{"compound": "rhombohedral ordered GaTe0.5S0.5", "space_group": "R3m", "system": "uniaxially strained by -3% along [1-100], zero transverse strain", "method": "rev-vdW-DF2", "energy relative to the unstrained cell [meV/atom]": 6.395, "uniaxial stress, positive in tension [GPa]": -2.525}
{"compound": "orthorhombic Ba3Sn5", "space_group": "Cmcm", "system": "(001) biaxial strain, ε_∥ = +3%, ε_⊥ = 0", "method": "PBEsol+D3", "energy relative to the unstrained cell [meV/atom]": 14.77, "mean in-plane stress, positive in tension [GPa]": 2.198}
{"compound": "tetragonal Rh4CuAl5", "space_group": "P4/mmm", "system": "ε_biax = -2.4% in the (001) plane", "method": "BLYP", "energy relative to the unstrained cell [meV/atom]": 14.12, "mean in-plane stress, positive in tension [GPa]": -6.314}
{"compound": "monoclinic Ti4CoNi3Si4", "space_group": "Pm", "system": "under uniaxial strain of -1.5% in the [010] direction", "method": "PET-OMat-S (machine-learned potential)", "energy relative to the unstrained cell [meV/atom]": 1.283, "uniaxial stress, positive in tension [GPa]": -2.131}
{"compound": "tetragonal Cs2NaNbOF5", "space_group": "I4mm", "system": "under uniaxial strain of +0.5% in the [110] direction", "method": "SevenNet-0 (machine-learned potential)", "energy relative to the unstrained cell [meV/atom]": 0.051, "uniaxial stress, positive in tension [GPa]": 0.181}
{"compound": "Na2AgTlF6", "space_group": "R3", "system": "-3% biaxial strain in the (11-20) plane, other dimensions held", "method": "r2SCAN", "energy relative to the unstrained cell [meV/atom]": 9.708, "mean in-plane stress, positive in tension [GPa]": -3.178}
{"compound": "NiCo3Ge3Si", "space_group": "R3", "system": "-2.4% biaxial strain in the (10-10) plane, other dimensions held", "method": "PET-MAD-S 1.6 (machine-learned potential)", "energy relative to the unstrained cell [meV/atom]": 16.96, "mean in-plane stress, positive in tension [GPa]": -10.54}
{"compound": "trigonal Zn6STe5", "space_group": "P3m1", "system": "ε_biax = +1.5% in the (10-10) plane", "method": "Stillinger-Weber (force field)", "energy relative to the unstrained cell [meV/atom]": 3.613, "mean in-plane stress, positive in tension [GPa]": 1.425}
{"compound": "cubic lutetium(III) fluoride", "space_group": "Pm-3m", "system": "under uniaxial strain of +1.2% in the [001] direction", "method": "MACE-MPA-0 (machine-learned potential)", "energy relative to the unstrained cell [meV/atom]": 1.679, "uniaxial stress, positive in tension [GPa]": 2.301}
{"compound": "orthorhombic MoRuCo", "space_group": "Amm2", "system": "ε_biax = -1% in the (001) plane", "method": "MACE-MPA-0 (machine-learned potential)", "energy relative to the unstrained cell [meV/atom]": 3.941, "mean in-plane stress, positive in tension [GPa]": -4.794}
{"compound": "monoclinic Ge3As2Sb", "space_group": "C2/m", "system": "ε_biax = +1.5% in the (001) plane", "method": "r2SCAN+D3(BJ)", "energy relative to the unstrained cell [meV/atom]": 3.002, "mean in-plane stress, positive in tension [GPa]": 1.391}
{"compound": "monoclinic Li2CuSbS4", "space_group": "Pc", "system": "ε_biax = -1% in the (001) plane", "method": "CHGNet 0.3.0 (machine-learned potential)", "energy relative to the unstrained cell [meV/atom]": 0.397, "mean in-plane stress, positive in tension [GPa]": -0.335}
{"compound": "tetragonal CsSn2Br5", "space_group": "I4/mcm", "system": "under uniaxial strain of +1.5% in the [110] direction", "method": "CHGNet 0.3.0 (machine-learned potential)", "energy relative to the unstrained cell [meV/atom]": 0.174, "uniaxial stress, positive in tension [GPa]": 0.087}
{"compound": "hexagonal Y3Sc3RhPbSi", "space_group": "P-6", "system": "ε_biax = -1.2% in the (0001) plane", "method": "PET-MAD-S 1.6 (machine-learned potential)", "energy relative to the unstrained cell [meV/atom]": 2.113, "mean in-plane stress, positive in tension [GPa]": -1.182}
{"compound": "scheelite-type potassium tetraoxotechnetate(VII)", "system": "ε_biax = -1.6% in the (001) plane", "method": "PET-OMat-S (machine-learned potential)", "energy relative to the unstrained cell [meV/atom]": 0.955, "mean in-plane stress, positive in tension [GPa]": -0.559}
{"compound": "tetragonal CaPt2Au4", "space_group": "I4/mmm", "system": "under uniaxial strain of +1.2% in the [110] direction", "method": "PET-OMat-S (machine-learned potential)", "energy relative to the unstrained cell [meV/atom]": 1.307, "uniaxial stress, positive in tension [GPa]": 1.811}
{"compound": "L10 NiPt", "space_group": "P4/mmm", "system": "+3% shear strain between [001] and [100]", "method": "PET-OMat-S (machine-learned potential)", "energy relative to the unstrained cell [meV/atom]": 4.171, "shear stress [GPa]": 3.353}
{"compound": "tetragonal Pb3MgS4", "space_group": "P4/mmm", "system": "ε_biax = +1% in the (001) plane", "method": "MACE-MPA-0 (machine-learned potential)", "energy relative to the unstrained cell [meV/atom]": 1.796, "mean in-plane stress, positive in tension [GPa]": 1.106}
{"compound": "tetragonal AgAuGa2Se4", "space_group": "I-4", "system": "under uniaxial strain of +2.25% in the [100] direction", "method": "PBEsol", "energy relative to the unstrained cell [meV/atom]": 1.342, "uniaxial stress, positive in tension [GPa]": 0.811}
{"compound": "monoclinic Ni3AgSn2Sb", "space_group": "Cm", "system": "ε_biax = +3% in the (100) plane", "method": "MACE-MPA-0 (machine-learned potential)", "energy relative to the unstrained cell [meV/atom]": 11.29, "mean in-plane stress, positive in tension [GPa]": 3.257}
{"compound": "L12 TiPt3", "system": "uniaxially strained by +1% along [001], zero transverse strain", "method": "r2SCAN", "energy relative to the unstrained cell [meV/atom]": 1.645, "uniaxial stress, positive in tension [GPa]": 3.554}
{"compound": "Pd2Si5GeP4", "space_group": "P1", "system": "-4.5% uniaxial strain along [010]", "method": "CHGNet 0.3.0 (machine-learned potential)", "energy relative to the unstrained cell [meV/atom]": 4.758, "uniaxial stress, positive in tension [GPa]": -1.806}
{"compound": "monoclinic Nb2Re2S7Te", "space_group": "Pm", "system": "uniaxially strained by +1.5% along [010], zero transverse strain", "method": "MACE-MPA-0+D3(BJ) (machine-learned potential)", "energy relative to the unstrained cell [meV/atom]": 1.812, "uniaxial stress, positive in tension [GPa]": 2.040}
{"compound": "hexagonal barium aluminum oxide", "space_group": "P6322", "system": "ε_biax = +2.4% in the (0001) plane", "method": "optPBE-vdW", "energy relative to the unstrained cell [meV/atom]": 9.053, "mean in-plane stress, positive in tension [GPa]": 4.034}
{"compound": "tetragonal La2NiGa10", "space_group": "I4/mmm", "system": "ε_biax = +1% in the (100) plane", "method": "PBEsol", "remark": "doubtful", "energy relative to the unstrained cell [meV/atom]": 0.979}
{"compound": "orthorhombic Mg2AlSbN4", "space_group": "Pmn21", "system": "under uniaxial strain of -0.75% in the [001] direction", "method": "PET-OMat-S+D3(BJ) (machine-learned potential)", "energy relative to the unstrained cell [meV/atom]": 0.475, "uniaxial stress, positive in tension [GPa]": -1.531}
{"compound": "rhombohedral GeAs2Te4", "space_group": "R-3m", "system": "ε_biax = +0.5% in the (0001) plane", "method": "rev-vdW-DF2", "energy relative to the unstrained cell [meV/atom]": 0.346, "mean in-plane stress, positive in tension [GPa]": 0.408}
{"compound": "trigonal GeSi5", "space_group": "P3m1", "system": "under uniaxial strain of +2.4% in the [11-20] direction", "method": "PBEsol", "energy relative to the unstrained cell [meV/atom]": 5.402, "uniaxial stress, positive in tension [GPa]": 3.369}
{"compound": "trigonal ZrVN2", "space_group": "P3m1", "system": "ε_biax = +1% in the (0001) plane", "method": "MACE-MPA-0 (machine-learned potential)", "energy relative to the unstrained cell [meV/atom]": 2.274, "mean in-plane stress, positive in tension [GPa]": 3.477}
{"compound": "orthorhombic caesium lead bromide", "space_group": "Cmcm", "system": "under uniaxial strain of +1% in the [100] direction", "method": "r2SCAN", "energy relative to the unstrained cell [meV/atom]": 0.228, "uniaxial stress, positive in tension [GPa]": 0.204}
{"compound": "orthorhombic ordered Ta0.5Nb0.5As", "space_group": "Imm2", "system": "(001) biaxial strain, ε_∥ = +2.4%, ε_⊥ = 0", "method": "HSE06", "energy relative to the unstrained cell [meV/atom]": 27.01, "mean in-plane stress, positive in tension [GPa]": 10.22}
{"compound": "rhombohedral W5Al2C3", "space_group": "R-3m", "system": "ε_biax = -3% in the (11-20) plane", "method": "PET-MAD-S 1.6 (machine-learned potential)", "energy relative to the unstrained cell [meV/atom]": 32.97, "mean in-plane stress, positive in tension [GPa]": -14.12}